Relaxed structures from a DFT study of interstitial O near the interface of amorphous SiO2 on monolayer MoS2

They can include metastable forms and reference structures, such as a clean host or a free molecule. Learned potentials proposed many of the starting structures, and made any amorphous part.

A periodic cell (H8Mo16O87S32Si41, charge -2), relaxed in r2SCAN+rVV10:
184
Lattice="12.6898 0 0 0 10.9897 0 0 0 22.2049" pbc="T T T"
S 1.61 2.375 1.816
S 4.782 2.378 1.825
S 7.961 2.379 1.825
S 11.13 2.376 1.815
S 0.027 5.108 1.813
S 3.196 5.112 1.822
S 6.372 5.115 1.82
S 9.541 5.115 1.818
S 1.618 7.866 1.828
S 4.78 7.868 1.816
S 7.952 7.876 1.811
S 11.127 7.874 1.796
S 0.027 10.627 1.812
S 3.196 10.621 1.817
S 6.368 10.626 1.818
S 9.54 10.63 1.809
Mo 0.026 1.466 3.374
Mo 3.191 1.461 3.374
Mo 6.374 1.466 3.376
Mo 9.551 1.464 3.379
Mo 1.613 4.197 3.383
Mo 4.781 4.208 3.381
Mo 7.959 4.206 3.381
Mo 11.132 4.201 3.372
Mo 0.019 6.947 3.355
Mo 3.198 6.94 3.374
Mo 6.374 6.952 3.365
Mo 9.542 6.958 3.358
Mo 1.609 9.708 3.372
Mo 4.781 9.705 3.372
Mo 7.961 9.709 3.368
Mo 11.126 9.711 3.357
S 1.607 2.372 4.946
S 4.781 2.375 4.939
S 7.967 2.373 4.946
S 11.131 2.377 4.944
S 0.027 5.115 4.931
S 3.19 5.113 4.945
S 6.372 5.126 4.935
S 9.547 5.133 4.93
S 1.601 7.864 4.924
S 4.785 7.858 4.912
S 7.957 7.872 4.921
S 11.13 7.882 4.889
S 0.017 10.621 4.934
S 3.192 10.62 4.932
S 6.372 10.624 4.92
S 9.547 10.628 4.934
H 12.507 6.731 7.34
H 4.986 8.53 7.323
O 10.272 1.407 7.496
O 1.499 3.657 7.53
O 9.737 8.713 7.483
O 11.581 6.686 7.598
H 10.453 8.063 7.605
O 4.859 9.451 7.566
O 10.931 4.073 7.738
O 7.501 9.942 7.936
Si 10.315 2.668 8.4
Si 5.991 10.198 8.449
O 5.585 0.763 8.468
Si 11.172 5.42 8.558
Si 8.672 9.05 8.63
H 8.119 2.609 8.748
O 3.38 2.182 8.806
Si 1.844 2.795 8.768
O 8.853 3.168 9.018
O 0.941 1.424 9.098
O 9.751 5.871 9.196
O 5.826 3.168 9.298
O 7.971 7.731 9.274
Si 4.835 1.891 9.353
O 6.973 5.431 9.385
O 12.322 5.343 9.689
O 11.31 2.57 9.753
Si 8.309 6.249 9.786
O 9.285 9.79 9.915
O 5.97 9.644 9.974
Si 12.376 1.427 10.101
Si 5.859 4.545 10.121
O 4.379 5.187 10.078
O 1.667 3.644 10.219
O 11.594 10.982 10.23
O 2.008 6.263 10.311
O 4.202 7.713 10.449
Si 0.949 5.033 10.542
Si 3.521 6.309 10.841
Si 10.123 10.765 10.84
O 4.81 1.521 10.943
O 9.301 1.175 11.01
Si 4.91 9.028 10.997
O 3.761 10.133 11.283
O 8.395 6.05 11.408
O 0.244 1.662 11.639
O 6.137 4.403 11.722
O 10.88 6.019 11.929
Si 4.114 0.551 12.013
O 9.507 3.664 12.107
Si 8.926 2.159 12.227
O 0.582 5.154 12.158
Si 9.492 5.281 12.295
O 1.056 10.195 12.282
O 7.308 2.206 12.356
O 5.741 8.74 12.37
O 10.169 10.133 12.366
O 3.539 6.128 12.474
Si 1.179 0.803 12.598
O 2.75 1.204 12.563
O 0.114 7.742 12.593
Si 12.236 6.235 12.769
Si 6.384 3.39 12.93
O 5.176 0.17 13.196
Si 0.999 8.91 13.247
O 7.702 10.309 13.342
Si 6.155 9.89 13.441
O 2.514 8.35 13.507
O 9.425 1.353 13.573
O 5.003 2.872 13.613
Si 9.256 10.718 13.578
Si 3.129 6.886 13.836
O 9.286 5.552 13.878
O 0.696 1.026 14.135
O 7.176 4.091 14.176
O 11.812 6.105 14.349
O 1.967 6.123 14.706
O 0.376 9.433 14.671
O 4.468 7.001 14.767
O 5.903 9.265 14.911
Si 10.316 6.099 14.98
O 9.736 10.122 14.993
Si 4.438 2.982 15.122
O 3.175 3.952 15.135
Si 0.591 10.91 15.304
O 9.679 7.522 15.424
O 3.989 1.535 15.669
Si 5.145 8.101 15.73
Si 7.131 3.854 15.771
Si 2.138 4.964 15.82
O 5.564 3.607 16.127
Si 9.621 8.976 16.11
O 7.964 2.518 16.203
O 1.966 10.886 16.161
O 12.101 0.388 16.272
O 0.838 4.084 16.285
O 10.362 5.126 16.28
O 7.77 5.072 16.645
O 3.976 8.794 16.618
Si 2.991 0.96 16.796
O 6.248 7.511 16.792
O 8.236 9.224 16.958
O 10.92 9.027 17.062
O 2.727 5.623 17.191
O 9.928 1.224 17.39
Si 9.218 5.03 17.422
O 2.184 2.162 17.513
Si 11.494 0.969 17.637
Si 8.686 2.212 17.631
Si 0.923 3.182 17.655
Si 7.021 8.536 17.811
O 3.881 0.176 17.893
O 12.271 2.353 17.994
Si 4.177 9.579 18.022
O 9.266 3.619 18.214
O 9.484 6.233 18.445
O 5.793 9.488 18.372
H 7.091 0.87 18.504
Si 11.529 9.224 18.545
O 0.363 8.667 18.598
O 7.639 1.629 18.717
Si 2.419 5.379 18.78
O 11.621 10.836 18.81
O 1.286 4.202 18.861
O 3.087 8.964 19.045
O 7.747 7.963 19.139
H 4.297 4.249 19.244
O 1.854 6.703 19.484
Si 9.228 7.394 19.547
Si 1.664 8.307 19.522
O 10.461 8.463 19.512
O 3.779 4.99 19.565
O 1.274 8.85 20.983
O 9.218 6.845 21.056
H 8.414 6.516 21.462
H 1.633 8.477 21.798

A periodic cell (H8Mo16O87S32Si41), relaxed in r2SCAN+rVV10:
184
Lattice="12.6898 0 0 0 10.9897 0 0 0 22.2049" pbc="T T T"
S 1.806 2.558 1.54
S 4.982 2.555 1.545
S 8.149 2.554 1.545
S 11.324 2.554 1.538
S 0.22 10.79 1.545
S 3.391 10.787 1.545
S 6.563 10.79 1.55
S 9.735 10.785 1.542
S 0.221 5.299 1.556
S 3.395 5.298 1.559
S 6.572 5.3 1.558
S 9.74 5.292 1.567
S 1.818 8.03 1.595
S 4.981 8.039 1.566
S 8.15 8.047 1.566
S 11.322 8.037 1.552
Mo 0.222 1.634 3.095
Mo 3.393 1.636 3.093
Mo 6.567 1.635 3.102
Mo 9.736 1.632 3.093
Mo 1.809 4.38 3.112
Mo 4.981 4.38 3.111
Mo 8.155 4.376 3.116
Mo 11.325 4.381 3.109
Mo 0.215 7.124 3.119
Mo 3.4 7.118 3.129
Mo 6.574 7.128 3.12
Mo 9.737 7.128 3.116
Mo 1.805 9.883 3.112
Mo 4.977 9.881 3.11
Mo 8.151 9.877 3.11
Mo 11.325 9.877 3.102
S 11.32 2.545 4.636
S 1.809 2.542 4.652
S 4.977 2.544 4.661
S 8.156 2.54 4.665
S 0.218 5.29 4.676
S 3.395 5.282 4.677
S 6.569 5.29 4.672
S 9.738 5.293 4.673
S 1.805 8.048 4.676
S 4.986 8.044 4.666
S 8.155 8.049 4.678
S 11.322 8.052 4.666
S 0.215 10.801 4.663
S 3.385 10.807 4.657
S 6.566 10.8 4.66
S 9.737 10.797 4.653
H 4.846 9.059 6.8
H 11.878 6.577 7.088
O 0.143 1.995 7.282
O 4.797 9.894 7.28
O 10.287 1.373 7.441
H 10.41 0.413 7.465
O 10.971 3.932 7.692
O 11.162 6.597 7.732
H 10.454 8.436 7.663
O 9.919 9.246 7.724
O 1.126 2.948 7.827
Si 11.382 2.407 8.003
O 7.404 9.9 7.96
Si 5.88 10.194 8.434
Si 10.969 5.25 8.641
Si 8.637 9.166 8.713
O 5.656 0.745 8.86
O 3.402 2.15 8.976
O 8.287 7.646 9.118
Si 1.837 2.376 9.225
O 9.507 5.351 9.315
O 5.759 3.263 9.489
O 6.793 5.573 9.536
Si 4.879 1.926 9.613
O 11.6 2.314 9.617
O 1.13 0.98 9.684
O 12.173 5.134 9.713
O 5.669 9.231 9.716
Si 8.239 6.218 9.838
O 8.926 9.946 10.096
O 1.539 3.519 10.349
Si 5.736 4.642 10.324
O 4.246 5.249 10.271
Si 12.365 1.127 10.411
O 1.814 6.115 10.414
O 11.406 10.815 10.375
Si 0.761 4.911 10.668
O 3.785 7.766 10.761
Si 4.727 9.026 10.995
Si 9.908 10.799 11.017
O 9.337 1.335 11.116
Si 3.287 6.279 11.052
O 4.731 1.691 11.209
O 3.751 10.298 11.213
O 8.317 6.19 11.458
O 12.682 1.524 11.949
O 6.053 4.484 11.914
O 10.777 6.099 11.992
Si 4.006 0.604 12.155
O 9.385 3.763 12.164
O 0.365 5.031 12.256
O 5.7 8.851 12.286
Si 8.836 2.249 12.36
O 7.213 2.26 12.408
Si 9.374 5.385 12.371
O 1 10.137 12.488
O 9.954 10.184 12.523
O 2.599 1.228 12.634
O 3.272 6.015 12.661
O 0.109 7.664 12.743
Si 1.078 0.734 12.853
Si 12.116 6.205 12.89
Si 6.277 3.395 13.082
O 4.964 0.118 13.371
Si 0.937 8.845 13.458
Si 6.022 9.878 13.504
O 7.524 10.443 13.464
O 9.298 1.431 13.704
O 4.891 2.858 13.744
O 2.455 8.309 13.719
Si 9.075 10.798 13.755
O 9.113 5.651 13.932
Si 2.986 6.806 14.044
O 0.678 0.958 14.392
O 7.102 3.997 14.352
O 11.65 6.071 14.441
O 1.808 6.099 14.931
O 4.366 6.877 14.906
O 5.843 9.09 14.89
O 0.276 9.369 14.859
Si 10.151 6.117 15.073
O 9.558 10.169 15.143
Si 4.298 2.94 15.256
O 3.073 3.961 15.274
O 9.562 7.553 15.523
Si 0.489 10.829 15.548
O 3.777 1.496 15.749
Si 5.069 8.017 15.812
Si 7.011 3.752 15.951
Si 2.026 4.921 16.027
Si 9.461 8.992 16.24
O 5.442 3.494 16.273
O 10.179 5.082 16.313
O 11.96 0.34 16.44
O 7.855 2.432 16.402
O 1.833 10.804 16.44
O 0.739 4.023 16.482
O 3.928 8.808 16.646
O 7.62 4.992 16.81
O 6.152 7.452 16.896
Si 2.882 0.923 16.967
O 8.072 9.216 17.07
O 10.741 9.039 17.204
O 2.634 5.561 17.395
Si 9.1 4.986 17.517
O 9.821 1.164 17.617
O 2.105 2.127 17.712
Si 11.392 0.912 17.834
Si 8.597 2.177 17.835
Si 0.829 3.129 17.86
Si 6.899 8.477 17.935
O 3.848 0.151 18.003
Si 4.085 9.539 18.089
O 12.184 2.286 18.185
O 9.21 3.6 18.341
O 9.41 6.225 18.478
O 5.67 9.398 18.514
O 0.22 8.557 18.6
Si 11.406 9.167 18.668
H 6.994 0.905 18.786
O 7.559 1.662 18.961
Si 2.303 5.341 18.986
O 2.951 8.902 19.043
O 11.55 10.763 18.987
O 1.176 4.157 19.063
O 7.654 7.902 19.244
H 4.145 4.195 19.54
Si 1.524 8.283 19.543
Si 9.136 7.329 19.627
O 1.725 6.682 19.651
O 10.361 8.402 19.659
O 3.646 4.969 19.807
O 1.101 8.959 20.942
O 9.102 6.693 21.105
H 8.351 6.147 21.347
H 1.592 8.739 21.743

A periodic cell (H8Mo16O87S32Si41), relaxed in r2SCAN+rVV10:
184
Lattice="12.6898 0 0 0 10.9897 0 0 0 22.2049" pbc="T T T"
S 0.63 0.005 1.483
S 3.801 0.004 1.475
S 6.976 0.002 1.481
S 8.567 2.747 1.479
S 2.215 2.759 1.478
S 5.396 2.754 1.476
S 11.738 2.75 1.478
S 0.636 5.5 1.487
S 3.806 5.497 1.488
S 6.984 5.497 1.486
S 10.162 5.491 1.492
S 2.231 8.237 1.52
S 5.395 8.243 1.49
S 11.735 8.238 1.486
S 8.568 8.255 1.492
S 10.149 10.986 1.479
Mo 0.634 1.836 3.038
Mo 3.805 1.841 3.027
Mo 6.98 1.835 3.036
Mo 10.151 1.83 3.035
Mo 2.222 4.583 3.046
Mo 5.393 4.58 3.039
Mo 8.571 4.574 3.04
Mo 11.742 4.579 3.042
Mo 6.989 7.33 3.042
Mo 10.15 7.327 3.043
Mo 2.218 10.087 3.043
Mo 5.388 10.084 3.038
Mo 8.561 10.076 3.043
Mo 11.737 10.074 3.039
Mo 0.63 7.325 3.05
Mo 3.815 7.321 3.052
S 0.629 0.008 4.601
S 3.799 0.025 4.582
S 6.973 0.008 4.598
S 2.222 2.747 4.595
S 5.391 2.748 4.593
S 8.568 2.743 4.597
S 11.736 2.748 4.584
S 0.631 5.494 4.608
S 3.811 5.489 4.605
S 6.984 5.492 4.595
S 10.151 5.491 4.593
S 2.223 8.25 4.604
S 5.401 8.245 4.59
S 8.566 8.245 4.605
S 11.734 8.244 4.603
S 10.146 10.986 4.585
H 4.728 9.103 6.718
H 11.391 6.572 6.91
O 10.604 1.406 7.217
O 4.659 9.904 7.25
H 10.629 0.475 7.467
O 0.279 2.72 7.691
O 10.68 3.979 7.683
O 10.802 6.638 7.671
H 10.286 8.351 7.734
O 9.806 9.194 7.831
O 7.26 9.788 7.906
Si 11.371 2.565 8.028
O 2.813 2.295 8.186
Si 5.759 10.133 8.401
Si 10.681 5.305 8.612
Si 8.477 9.124 8.744
O 5.658 0.698 8.844
Si 1.324 2.391 8.898
O 8.085 7.628 9.204
O 9.256 5.336 9.359
O 0.807 0.962 9.524
O 3.314 1.864 9.519
O 5.704 3.17 9.633
O 11.941 5.268 9.624
O 6.54 5.573 9.628
O 11.299 2.303 9.65
O 5.492 9.178 9.675
Si 4.942 1.773 9.777
Si 8.001 6.2 9.912
O 1.203 3.533 10.061
O 8.677 9.966 10.108
O 4.019 5.056 10.333
Si 12.127 1.108 10.39
Si 5.55 4.574 10.423
O 1.654 6.094 10.381
O 11.177 10.789 10.402
Si 0.536 4.928 10.541
O 3.759 7.6 10.793
Si 4.625 8.92 10.995
Si 9.684 10.77 11.046
Si 3.112 6.168 11.069
O 9.132 1.308 11.171
O 4.838 1.414 11.346
O 3.595 10.138 11.267
O 8.102 6.134 11.528
O 12.568 1.471 11.908
O 5.857 4.454 12.017
O 10.577 6.103 11.992
O 0.153 4.977 12.139
Si 3.881 0.435 12.212
O 9.269 3.73 12.203
O 5.661 8.811 12.245
Si 8.703 2.227 12.432
Si 9.204 5.35 12.403
O 7.091 2.271 12.528
O 0.866 10.066 12.471
O 9.736 10.127 12.54
O 2.486 1.152 12.583
O 3.037 5.917 12.678
O 12.645 7.598 12.738
Si 0.956 0.669 12.81
Si 11.947 6.144 12.849
Si 6.127 3.378 13.19
Si 0.783 8.782 13.451
Si 5.892 9.772 13.537
O 7.341 10.464 13.546
O 4.726 10.907 13.498
O 2.287 8.222 13.742
O 9.188 1.387 13.756
O 4.765 2.779 13.842
Si 8.911 10.761 13.8
O 8.961 5.593 13.969
Si 2.797 6.712 14.066
O 0.56 0.896 14.355
O 11.516 5.951 14.407
O 6.926 4.015 14.455
O 0.113 9.322 14.842
O 4.189 6.761 14.912
O 5.781 8.88 14.865
O 1.632 6.011 14.974
Si 10.036 6.035 15.082
O 9.403 10.101 15.171
O 2.934 3.893 15.349
Si 4.166 2.88 15.351
O 9.487 7.484 15.529
Si 0.348 10.782 15.524
O 3.657 1.433 15.837
Si 4.931 7.888 15.805
Si 6.864 3.722 16.046
Si 1.868 4.848 16.081
O 10.06 5.006 16.328
Si 9.322 8.911 16.255
O 11.827 0.298 16.429
O 5.297 3.452 16.377
O 1.687 10.737 16.425
O 7.712 2.39 16.456
O 0.592 3.934 16.532
O 3.812 8.75 16.602
O 7.505 4.941 16.909
O 5.978 7.314 16.919
Si 2.729 0.832 17.012
O 7.915 9.081 17.067
O 10.587 8.984 17.238
O 2.457 5.504 17.449
O 9.676 1.072 17.626
Si 9.011 4.916 17.558
Si 11.252 0.832 17.837
O 1.943 2.023 17.768
Si 8.481 2.115 17.872
Si 0.677 3.039 17.907
Si 6.743 8.347 17.937
O 3.671 0.03 18.048
Si 3.94 9.422 18.076
O 12.024 2.208 18.218
O 9.133 3.523 18.369
O 9.349 6.155 18.511
O 5.52 9.279 18.515
O 0.05 8.447 18.65
Si 11.251 9.092 18.701
H 6.894 0.856 18.862
O 7.455 1.619 19.018
Si 2.139 5.258 19.041
O 2.808 8.734 18.998
O 11.427 10.689 18.994
O 1.028 4.061 19.113
O 7.503 7.771 19.242
H 4.013 4.144 19.556
Si 1.378 8.183 19.562
O 1.544 6.583 19.724
Si 8.995 7.245 19.652
O 10.193 8.35 19.7
O 3.493 4.895 19.848
O 1.018 8.922 20.949
O 8.927 6.597 21.123
H 8.123 6.139 21.386
H 1.634 8.836 21.687

A periodic cell (H8Mo16O87S32Si41), relaxed in r2SCAN+rVV10:
184
Lattice="12.6898 0 0 0 10.9897 0 0 0 22.2049" pbc="T T T"
S 2.52 2.688 1.516
S 5.695 2.684 1.518
S 8.868 2.68 1.515
S 12.041 2.683 1.512
S 0.938 5.435 1.512
S 4.107 5.425 1.514
S 7.279 5.422 1.52
S 10.455 5.432 1.517
S 2.526 8.18 1.536
S 5.699 8.179 1.51
S 8.873 8.197 1.522
S 12.03 8.176 1.52
S 0.934 10.932 1.52
S 4.104 10.932 1.513
S 7.28 10.931 1.514
S 10.452 10.924 1.512
Mo 0.937 1.771 3.075
Mo 4.108 1.772 3.072
Mo 7.281 1.769 3.075
Mo 10.454 1.766 3.072
Mo 2.522 4.517 3.074
Mo 5.692 4.513 3.075
Mo 8.868 4.508 3.072
Mo 12.046 4.517 3.067
Mo 0.931 7.261 3.076
Mo 4.112 7.255 3.068
Mo 7.294 7.261 3.063
Mo 10.451 7.27 3.073
Mo 2.523 10.019 3.079
Mo 5.693 10.018 3.066
Mo 8.863 10.012 3.075
Mo 12.039 10.009 3.071
S 2.522 2.686 4.633
S 5.693 2.683 4.635
S 8.87 2.679 4.634
S 12.04 2.69 4.618
S 0.935 5.431 4.633
S 4.108 5.43 4.632
S 7.284 5.43 4.627
S 10.456 5.431 4.615
S 2.524 8.178 4.628
S 5.706 8.171 4.597
S 8.865 8.18 4.634
S 12.037 8.181 4.634
S 0.932 10.93 4.636
S 4.109 10.937 4.629
S 7.275 10.929 4.633
S 10.448 10.918 4.616
H 4.921 8.721 6.568
H 10.73 6.252 6.764
O 10.97 1.305 7.184
O 4.658 9.199 7.365
H 10.841 0.415 7.53
O 10.777 3.89 7.704
O 10.757 6.484 7.706
H 10.413 8.184 7.792
O 7.303 9.26 7.849
O 0.459 2.763 7.926
O 9.94 9.029 7.919
Si 11.531 2.518 8.078
O 6.054 0.454 8.168
O 4.655 0.889 8.271
Si 5.84 9.799 8.275
Si 10.641 5.178 8.682
Si 8.584 8.929 8.783
O 2.924 2.457 8.907
Si 1.369 2.461 9.241
Si 4.391 2.033 9.423
O 5.447 3.243 9.377
O 9.194 5.085 9.402
O 8.328 7.502 9.479
O 6.516 5.569 9.578
O 11.279 2.254 9.675
O 0.848 1.005 9.807
O 11.835 5.246 9.766
O 5.52 9.421 9.807
Si 8.011 6.028 9.991
O 8.646 10.018 9.972
O 3.924 5.177 10.207
Si 5.423 4.594 10.27
O 1.097 3.57 10.398
O 1.528 6.163 10.414
Si 12.064 1.103 10.511
O 11.147 10.764 10.451
O 3.646 7.705 10.572
Si 0.433 5.005 10.708
O 4.391 1.577 10.975
Si 3.037 6.282 10.974
Si 4.477 9.009 10.953
Si 9.616 10.745 11.008
O 9.076 1.28 11.162
O 3.396 10.188 11.199
O 7.998 5.884 11.603
O 5.691 4.373 11.855
Si 3.695 0.559 12.024
O 12.356 1.518 12.051
O 10.459 6.078 12.113
O 9.261 3.626 12.336
O 0.092 5.117 12.304
O 5.359 8.782 12.306
O 6.978 2.239 12.439
Si 8.599 2.155 12.435
Si 9.138 5.236 12.526
O 9.597 10.049 12.479
O 0.719 10.154 12.517
O 2.328 1.235 12.556
O 3.06 6.071 12.593
O 12.444 7.716 12.79
Si 0.823 0.748 12.883
Si 11.817 6.241 12.975
Si 5.994 3.359 13.062
O 4.704 0.141 13.227
Si 0.65 8.86 13.476
Si 5.683 9.859 13.48
O 7.211 10.345 13.488
O 4.628 2.788 13.728
O 2.161 8.296 13.695
Si 8.772 10.659 13.749
O 9.019 1.283 13.751
Si 2.722 6.8 13.996
O 8.891 5.512 14.084
O 6.782 4.039 14.315
O 0.517 0.96 14.446
O 11.408 6.075 14.541
O 1.546 6.047 14.85
O 4.071 6.881 14.903
O 5.419 9.167 14.906
O 0.029 9.374 14.895
O 9.297 10.017 15.115
Si 4.034 2.897 15.237
O 2.796 3.903 15.221
Si 9.922 6.035 15.2
Si 0.252 10.826 15.584
O 9.274 7.441 15.656
O 3.524 1.458 15.762
Si 4.741 8.029 15.823
Si 6.733 3.772 15.915
Si 1.756 4.878 15.96
O 5.166 3.493 16.248
O 7.578 2.441 16.336
Si 9.198 8.92 16.286
O 11.693 0.324 16.439
O 0.467 3.987 16.428
O 9.973 5 16.44
O 1.569 10.781 16.515
O 3.603 8.755 16.72
O 7.37 4.988 16.789
O 5.872 7.467 16.861
Si 2.628 0.913 16.993
O 7.813 9.197 17.108
O 10.491 9.009 17.233
O 2.364 5.529 17.323
O 9.537 1.163 17.551
Si 8.814 4.928 17.575
O 1.844 2.131 17.708
Si 11.099 0.908 17.817
Si 8.273 2.124 17.781
Si 0.549 3.119 17.823
Si 6.617 8.453 17.938
O 3.603 0.15 18.028
Si 3.805 9.533 18.132
O 11.906 2.276 18.163
O 8.831 3.532 18.387
O 5.396 9.38 18.527
H 6.646 0.784 18.606
O 9.12 6.153 18.553
O 12.611 8.583 18.742
Si 11.099 9.169 18.72
O 7.214 1.523 18.841
Si 2.038 5.324 18.916
O 0.886 4.167 19.012
O 11.216 10.777 18.996
O 2.674 8.949 19.123
O 7.345 7.84 19.244
H 3.88 4.165 19.444
O 1.485 6.671 19.58
Si 1.268 8.269 19.605
O 3.381 4.933 19.729
Si 8.827 7.291 19.662
O 10.031 8.393 19.682
O 8.789 6.677 21.149
O 0.921 8.826 21.078
H 8.056 6.107 21.403
H 1.615 8.769 21.746

A periodic cell (H8Mo16O87S32Si41, charge -1, net moment 1 μB), relaxed in r2SCAN+rVV10:
184
Lattice="12.6898 0 0 0 10.9897 0 0 0 22.2049" pbc="T T T"
S 12.506 5.029 1.847
S 7.737 7.793 1.842
S 10.918 7.795 1.83
S 2.982 10.547 1.847
S 6.153 10.546 1.844
S 9.33 10.549 1.843
S 12.504 10.546 1.845
S 1.396 2.297 1.853
S 4.563 2.303 1.856
S 7.746 2.302 1.854
S 10.919 2.299 1.862
S 2.982 5.034 1.858
S 6.156 5.039 1.855
S 9.331 5.04 1.851
S 1.412 7.786 1.856
S 4.568 7.789 1.852
Mo 2.976 1.385 3.411
Mo 6.155 1.388 3.401
Mo 9.327 1.381 3.414
Mo 12.51 1.378 3.417
Mo 1.401 4.119 3.42
Mo 4.568 4.129 3.416
Mo 7.745 4.13 3.413
Mo 10.92 4.137 3.413
Mo 2.988 6.863 3.411
Mo 6.16 6.875 3.403
Mo 9.33 6.881 3.391
Mo 12.504 6.871 3.385
Mo 1.399 9.626 3.401
Mo 4.567 9.629 3.403
Mo 7.744 9.626 3.396
Mo 10.917 9.626 3.393
S 10.925 7.79 4.926
S 6.158 10.548 4.943
S 1.399 2.294 4.986
S 4.568 2.296 4.972
S 7.733 2.299 4.972
S 10.925 2.283 4.954
S 2.98 5.035 4.982
S 6.158 5.048 4.97
S 9.324 5.063 4.965
S 12.515 5.056 4.964
S 1.393 7.787 4.957
S 4.573 7.788 4.955
S 7.745 7.794 4.954
S 2.978 10.541 4.963
S 9.327 10.534 4.958
S 12.504 10.527 4.965
O 11.219 1.676 6.869
H 4.641 8.732 7.279
O 9.67 8.685 7.488
O 1.474 3.515 7.579
O 11.067 4.276 7.627
O 4.639 9.638 7.602
H 12.559 6.998 7.651
H 10.436 8.11 7.674
O 7.333 9.71 7.825
O 11.634 6.88 7.888
Si 10.721 2.733 8.004
O 9.106 2.746 8.212
Si 5.908 10.184 8.439
O 5.747 0.794 8.553
H 8.66 1.966 8.55
Si 8.606 9.076 8.62
Si 11.233 5.494 8.663
O 3.51 2.198 8.797
Si 1.942 2.702 8.81
O 1.135 1.263 9.164
O 5.917 3.247 9.312
O 9.775 5.755 9.309
Si 4.961 1.946 9.385
O 11.481 2.42 9.412
O 7.077 5.518 9.477
O 8.204 7.828 9.568
O 9.123 10.211 9.635
O 12.344 5.202 9.778
O 5.94 9.571 9.937
Si 12.472 1.299 10.024
O 4.456 5.297 10.026
Si 8.407 6.29 9.96
Si 5.914 4.621 10.138
O 11.577 10.921 10.136
O 1.729 3.554 10.26
O 2.021 6.184 10.3
O 4.066 7.801 10.488
Si 1.006 4.94 10.602
Si 10.071 10.868 10.731
Si 3.528 6.331 10.834
O 9.442 1.367 10.958
O 4.89 1.623 10.985
Si 4.853 9.084 11.005
O 3.772 10.262 11.229
O 0.174 1.615 11.587
O 8.485 6.04 11.57
O 6.135 4.47 11.74
Si 4.118 0.653 12.008
O 10.985 6.091 12.016
O 9.694 3.7 12.145
O 0.652 5.101 12.213
O 10.007 10.119 12.188
Si 9.041 2.228 12.261
O 1.13 10.211 12.262
O 7.428 2.336 12.371
Si 9.637 5.301 12.418
O 5.687 8.812 12.377
O 2.729 1.308 12.501
O 3.577 6.112 12.457
Si 1.177 0.829 12.561
O 0.271 7.73 12.599
Si 12.369 6.243 12.834
Si 6.467 3.491 12.956
O 5.126 0.234 13.222
Si 1.123 8.93 13.242
O 7.652 10.38 13.354
O 9.501 1.318 13.54
O 2.643 8.379 13.487
Si 6.104 9.953 13.461
Si 9.233 10.697 13.508
O 5.13 2.926 13.679
Si 3.216 6.894 13.821
O 9.486 5.476 14.012
O 0.665 1.051 14.083
O 7.261 4.256 14.16
O 11.974 6.143 14.42
O 2.052 6.146 14.697
O 4.562 6.989 14.736
O 0.497 9.453 14.66
O 5.869 9.321 14.924
O 9.801 10.051 14.864
Si 10.497 6.103 15.092
Si 4.591 3.08 15.197
O 3.287 3.993 15.182
Si 0.722 10.943 15.269
O 9.802 7.509 15.487
Si 5.185 8.097 15.726
O 4.224 1.636 15.8
Si 7.273 3.994 15.758
Si 2.227 5.004 15.833
O 2.187 10.96 15.951
O 8.083 2.619 16.111
Si 9.689 9.001 16.08
O 5.711 3.782 16.154
O 12.324 0.381 16.346
O 0.936 4.109 16.286
O 10.574 5.169 16.415
O 4.004 8.721 16.645
O 7.966 5.16 16.655
O 6.332 7.516 16.737
Si 3.122 0.986 16.777
O 8.282 9.268 16.883
O 10.961 9.136 17.055
O 10.053 1.266 17.219
O 2.792 5.688 17.198
O 2.23 2.129 17.488
Si 8.792 2.217 17.523
Si 9.372 5.036 17.499
Si 11.59 1.016 17.621
Si 1.014 3.196 17.65
Si 7.094 8.548 17.755
O 3.916 0.134 17.891
O 12.336 2.411 17.993
Si 4.226 9.543 18.026
O 9.351 3.585 18.211
H 7.176 0.826 18.282
O 5.852 9.467 18.34
Si 11.575 9.306 18.541
O 7.745 1.55 18.556
O 9.607 6.172 18.6
O 0.422 8.776 18.584
Si 2.472 5.438 18.783
O 11.625 10.915 18.832
O 1.411 4.199 18.86
O 7.85 7.967 19.058
O 3.149 8.944 19.074
H 4.431 4.464 19.256
O 1.807 6.73 19.465
Si 1.692 8.341 19.519
O 10.536 8.503 19.502
O 3.841 5.142 19.592
Si 9.309 7.434 19.57
O 1.305 8.875 20.988
O 9.229 7.025 21.124
H 8.447 6.587 21.464
H 1.646 8.456 21.786
